DFT results

| Compound | Symmetry | Functional | Remark | E_mix (ref. TiPN3 and SnPN3, both Amm2) [meV/atom] |
|---|---|---|---|---|
| TiSnP2N6 | Imm2 | hybrid DFT (HSE06) | doubtful: it includes the strain energy of another functional's geometry | 17.00 |